Simulation summary

Compound & Space group & Case & Method & Remark & Result & experimental value \\
\hline
InGaSe$_2$ & R3m & - & PBE+D3(BJ) & - & V/N 26.8 Å^3/atom & - \\
dirubidium trisulfide & Cmc2$_1$ & lattice fixed to that of K$_2$S$_3$ & r2SCAN meta-GGA & - & average nearest-neighbor distance ⟨d$_{NN}$⟩ 2.533 Å; mean first-shell distance ⟨R⟩ for the Rb site 3.365 Å & - \\
In3P2As & Imm2 & - & GGA-PBEsol & - & V/N 26.3 Å^3/atom & - \\
PdPt$_3$SiGe$_3$ & Pm & - & MACE-MPA-0 (machine-learned potential) & - & G$_{Hill}$ 47.69 GPa; E$_{Hill}$ 128.8 GPa; Poisson's ratio (Hill) 0.350; polycrystalline P-wave velocity 4.165 km s⁻¹; v$_t$ (polycrystal) 1.998 km s⁻¹; Debye characteristic temperature from elastic data 263.9 K & - \\
Si$_2$GeO$_6$ & C222 & -1% [100] uniaxial strain & PBEsol+D3 & doubtful & m$_h$* (harmonic average over directions) 2.507 mₑ & - \\
Ga$_2$Al$_4$As$_3$Sb$_3$ & Cm & (100) plane strained biaxially by +1.5%, remaining dimensions unchanged & PBE+D3(BJ) & - & calculated E$_{gap}$ 0.33 eV & - \\
marcasite-type RuAs2 & Pnnm & +1.5% uniaxial strain along [010] & GGA-PBEsol & - & longest center-to-vertex distance in the Ru coordination polyhedron 2.471 Å & - \\
LaCrTeO6 & P-31c & - & GGA-PBEsol & - & max. atomic spin moment m$_s$ 2.688 Bohr magnetons & - \\
TiSiC2 & P3m1 & +1% biaxial strain in the (0001) plane & r2SCAN meta-GGA & - & V/N 11.9 Å^3/atom & - \\
W$_4$Mo$_3$ & C2/m & +1.5% [001] uniaxial strain & GGA-PBEsol & - & V/N 15.7 Å^3/atom & - \\
PtNiGeSi & Pmn2$_1$ & - & PET-OMat-S (machine-learned potential) & - & V/N 14.6 Å^3/atom & - \\
SnCdSeTe & Pm & - & DFT-LDA & doubtful: it includes the strain energy of another functional's geometry & heat of formation -0.29 eV per atom & - \\
barium manganese trioxide & P6$_3$mc & - & LDA+U & - & max. atomic spin moment m$_s$ 2.972 Bohr magnetons & BaMnO3 (hexagonal, P63/mmc): ordered moment 3 μB (for Mn, 1.8 K) \\
SnSi$_2$ & I4/mmm & (110) plane strained biaxially by -2.25%, remaining dimensions unchanged & GFN1-xTB (tight binding) & - & strain energy per atom 16.97 meV/atom; average in-plane stress (tensile positive) -8.220 GPa & - \\
Ge$_3$C$_5$ & P$\bar{4}$3m & - & GGA-PBEsol & - & elastic modulus C$_{44}$ 219.9 GPa; Poisson's ratio (Hill) 0.177; Vickers hardness H$_V$ from an empirical formula 27.55 GPa; polycrystalline P-wave velocity 9.022 km s⁻¹; v$_t$ (polycrystal) 5.653 km s⁻¹; Debye characteristic temperature from elastic data 857.3 K & - \\
Zn3SiO5 & P4/nmm & +1% biaxial strain in the (001) plane, other dimensions held & PBE0@PBE & - & calculated E$_{gap}$ 4.07 eV & - \\